| Compound | Symmetry | Theory | Conduction-band density-of-states effective mass [mₑ] | Effective density of states in the conduction band at 300 K [per cm³] | Energy separation to the next conduction band of the same spin [eV] | Effective hole mass [mₑ] | Hole DOS mass m_dh [mₑ] | Hole effective density of states (Nv) at 300 K [per cm³] |
|---|---|---|---|---|---|---|---|---|
| BaReCl6 | R-3 | r2SCAN+rVV10 | 4.8 | 2.6e+20 | 0.00 | 4.4 | 4.4 | 2.3e+20 |